Calculations on triclinic Sc4Hf3Zr3Co4 [P-1, triclinic] with WC yield a calculated band gap of 0.00 eV.
Calculations on a (010) slab of orthorhombic Hf3Ti2In [Cmmm, orthorhombic] (6.6 Å thick) with HSE06 yield a calculated band gap of 0.00 eV.
With r²SCAN, we obtain for WRu3Al2 [P4/mmm] a calculated band gap of 0.00 eV.
Calculations on a (110) slab of tetragonal MoCr4 [I4/m, tetragonal] (9.1 Å thick) with HSE06 yield a calculated band gap of 0.00 eV.
Calculations on a (11-20) slab of hexagonal Be2Zr [P6/mmm, hexagonal] (9.5 Å thick) with r²SCAN yield a calculated band gap of 0.00 eV.
With HSE06, we obtain for La2SeS3 [Imm2] a calculated band gap of 2.51 eV.
With HISS, we obtain for a (100) surface slab of BaGa3Al (t ≈ 11 Å, outermost Al atoms replaced with Mg) a calculated band gap of 0.00 eV.
With HISS, we obtain for cubic MgZrPdZn [F-43m, cubic] a calculated band gap of 0.00 eV.
Calculations on tetragonal CaNb2Ru3 [P4/mmm, tetragonal] with HSE06 yield a calculated band gap of 0.00 eV.
With r²SCAN, we obtain for a (110) slab of tetragonal SnGe3 [I-42d, tetragonal] (hydrogen-terminated film, 6.3 Å thick) a calculated band gap of 1.32 eV.
Calculations on a (010) slab of monoclinic Ca3YHf2As6 [C2/m, monoclinic] (11.9 Å thick) with HSEsol yield a calculated band gap of 0.00 eV.
With MS-B86bl, we obtain for a (110) slab of cubic MgScRhPt [F-43m, cubic] (6.7 Å thick) a calculated band gap of 0.00 eV.
Calculations on orthorhombic Mg2AgGaSe2S2 [Fmm2, orthorhombic] with RS-DDH yield a calculated band gap of 3.01 eV.
Calculations on rhombohedral La4Cs4SeS3Te4 [R3m, rhombohedral] with MN15 yield a calculated band gap of 3.19 eV.
Calculations on orthorhombic Au5Ag2Al [Pbam, orthorhombic] with HSE06 yield a calculated band gap of 0.00 eV.
Calculations on Rb2TiBr4Cl2 [I4/mmm] with PBEsol yield a calculated band gap of 1.35 eV.
Calculations on a (0001) slab of rhombohedral NiSnSb [R-3m, rhombohedral] (7.0 Å thick) with HSE06 yield a calculated band gap of 0.00 eV.
With HSE03, we obtain for a (110) slab of tetragonal MgFe4Rh5 [P4/mmm, tetragonal] (8.4 Å thick) a calculated band gap of 0.00 eV.
Calculations on monoclinic MoWCoNi2Si4 [Cm, monoclinic] with PBEsol yield a calculated band gap of 0.00 eV.
With rev-vdW-DF2, we obtain for monoclinic Hf2ZrS4Te2 [C2/m, monoclinic] a calculated band gap of 0.00 eV.
Calculations on a (101) surface slab of MoCr8 (roughly 8 Å in thickness, corresponding to a {310} face of the cubic parent) with HISS yield a calculated band gap of 0.00 eV.
Calculations on a (100) slab of tetragonal BaMgAsF [P4/nmm, tetragonal] (8.7 Å thick) with GW (G0W0 from r2SCAN) yield a calculated band gap of 2.73 eV.
Calculations on Pt8Pd [I4/mmm] with HSEsol yield a calculated band gap of 0.00 eV.
Calculations on a (11-20) slab of hexagonal PdSn [P63/mmc, hexagonal] (4.1 Å thick) with HSE06 yield a calculated band gap of 0.00 eV. When bulk PdSn (B31, Pnma) is measured, the band gap is 0 eV (a metal, no gap).
With r2SCAN+rVV10, we obtain for a (001) slab of monoclinic KAsF6 [C2/m, monoclinic] (16.8 Å thick) a calculated band gap of 6.62 eV.
With HSE06, we obtain for the (100) surface of Rb2NaZrOF5 [I4mm] (9.2 Å film) a calculated band gap of 5.73 eV.
With LDA, we obtain for orthorhombic NbV3Au2 [Amm2, orthorhombic] a calculated band gap of 0.00 eV.
With HSE06, we obtain for monoclinic AuAgS4 [P2/c, monoclinic] (remark: doubtful: two programs disagree under PBEsol) a calculated band gap of 1.24 eV.
With PBEsol, we obtain for a (101) slab of tetragonal ScGe [I41/amd, tetragonal] (7.6 Å thick) a calculated band gap of 0.00 eV.
Calculations on a (001) slab of orthorhombic ScPtIn2 [Cmcm, orthorhombic] (11.4 Å thick) with HSEsol yield a calculated band gap of 0.00 eV.
With HISS, we obtain for a (111) slab of cubic Rb2ZrBr6 [Fm-3m, cubic] (18.4 Å thick) a calculated band gap of 4.51 eV.
Calculations on a (11-20) slab of rhombohedral MgCo4Ga3 [R-3m, rhombohedral] (8.1 Å thick) with HISS yield a calculated band gap of 0.00 eV.